Simulation summary

1. ScGeO (P4/nmm), (100) surface, 7.4 Å film: HSE06 (remark: doubtful: it includes the strain energy of another functional's geometry) surface energy 1.13 J/m²
2. NdNi2GeSb (P4/nmm): PBEsol lattice constant a 4.212 Å, lattice constant c 9.880 Å, density 8.640 g/cm³, mean distance to the nearest neighbour 2.580 Å, mean distance from Nd to its 17 nearest neighbours 3.250 Å
3. W5Mo(1 1 0) slab (P4/mmm), 6.7 Å thick film: HSE06 (remark: doubtful: it includes the strain energy of another functional's geometry) surface energy 3.81 J/m²
4. ScGa2AlO6(0 0 1) slab (C2/c), 7.7 Å thick film: HISS electron affinity 3.12 eV
5. CoPtCu (P4mm): EAM (force field) (remark: without LO-TO splitting) highest zone-center phonon frequency 283 cm⁻¹
6. Fe5AgPt3Ni (Pmm2): GAM density of states within about 0.4 eV of the Fermi level 0.719 states/eV per atom, spin polarisation near the Fermi level -62.29 %, largest spin moment on one atom 3.068 μB
7. TiW3N4(1 0 0) slab (Imm2), 4.3 Å thick film: HSE06 work function 4.09 eV
8. ZrIBr2 (Amm2), Te incorporated on the I sublattice (TeI), 1 out of 8: rVV10 substitution energy 0.58 eV
9. RuRh4Ni (Pm): r2SCAN lattice constant a 2.692 Å, lattice constant b 4.280 Å, lattice constant c 7.062 Å, density 11.88 g/cm³, mean distance to the nearest neighbour 2.626 Å, mean distance from Ru to its 12 nearest neighbours 2.660 Å
10. MgHf2C (R-3m), Si incorporated on the C sublattice (SiC), 1 out of 13: LDA (remark: doubtful: it includes the strain energy of another functional's geometry) substitution energy 2.71 eV
11. Ba3Sr2CaO6 (C2): HSE06 density 5.378 g/cm³, mean distance to the nearest neighbour 2.535 Å, lattice constant a 6.516 Å, lattice constant b 11.24 Å, lattice constant c 6.452 Å, β of the conventional cell 109.1 °
12. Sc3S4 (P-1), Cl substituting for S (4-fold site), 1 in 16: r2SCAN+D3(BJ)-ATM substitution energy 0.28 eV
13. V4Fe5Al(1 1 0) slab (P4/mmm), 8.0 Å thick film: r2SCAN+rVV10 (remark: doubtful: it includes the strain energy of another functional's geometry) surface energy 2.67 J/m²
14. ordered Zr0.5Ti1.5Ge(1 0 0) slab (I4mm), 3.7 Å thick film: PBEsol density of states within about 0.2 eV of the Fermi level 1.552 states/eV per atom
15. Sc8PdCu2 (C2/m), Ag incorporated on the Cu sublattice (AgCu), x_Ag = 25%: LDA density of states within about 0.4 eV of the Fermi level 1.091 states/eV per atom
16. ZrTe, (110)-cut slab, around 10 angstroms thick, outermost tellurium swapped out for sulfur: r2SCAN computed band gap 0.00 eV